When a neutral missing S atom in thiospinel Co2NiS4 (28-atom cell, μi = μi(pure element)) is calculated with r2SCAN meta-GGA, the defect formation energy is 2.72 eV.
When a neutral missing P atom (site 3 of 8) in monoclinic ordered In0.375Ga0.125Al0.5P (Pm) (32-atom cell, μi = μi(pure element)) is calculated with r2SCAN meta-GGA (remark: doubtful), the defect formation energy is 3.45 eV.